Computed values

formula  symmetry  theory  VB1–VB2 splitting [eV]
B2Na2O5Zn  C2/c, #15  r²SCAN  0.00
C15H15ClN2O3  P-1  r²SCAN+rVV10  0.01